| Compound | System | Method | Remark | Result |
|---|---|---|---|---|
| an adatom of O on free-standing monolayer 1T-PtSe2 | - | rev-vdW-DF2 | not checked against measurements | binding energy of the free neutral atom to the sheet (positive if bound) 3.75 eV |
| OSG network (SiCOH) of composition Si27C18O45H54 with 1.5 silicon atoms per CH3 group | reaction Si-O + H2 → Si-H + H-O of one molecule with one Si-O bond, one representative site, d(Si–O) = 1.64 Å, ∠Si–O–Si = 134°, attacked Si bound to 3 O + 1 C, leaving O to 2 Si | r²SCAN+rVV10 | the glass is a bond-switching model | computed HOMO–LUMO gap at Γ of the initial molecule-free cell 6.12 eV; computed Γ-point electronic gap of the cell in the initial state (molecule in place, not yet reacted) 6.16 eV; computed HOMO–LUMO gap of the transition-state cell at Γ 4.97 eV; computed supercell band gap at Γ in the product state 6.04 eV |
| (101) surface of α-cristobalite SiO2 with 4.9 Q³ silanols per nm² | reaction O-H* + Si2H6 → O-SiH2(SiH3)* + H2 (first ligand exchange), cell area 1.63 nm² | r²SCAN+rVV10 | not checked against measurements | adsorption energy E_ads of the reactant (negative = exothermic) -0.35 eV; overall reaction energy ΔE (isolated reactants → isolated products) -0.93 eV; ΔE_rxn from separated reactants to products still adsorbed on the surface -0.99 eV; energy cost of releasing the product molecule from the surface into the gas phase 0.06 eV |
| a-InGaZnO4 at a low density of 5.53 g/cm³ | Zn atom (bonded to 4 O; 2.52 Å from the defect) at interstitial H (charge +1; as a hydroxyl; nearest metals Zn at 2.5 Å, In at 2.6 Å, In at 2.6 Å, In at 2.7 Å and Ga at 2.9 Å) | r²SCAN | such values missed their lab check; a learned potential made the glass | nuclear quadrupole coupling constant C_Q of ⁶⁷Zn -9.2 MHz; EFG asymmetry parameter η 0.57 |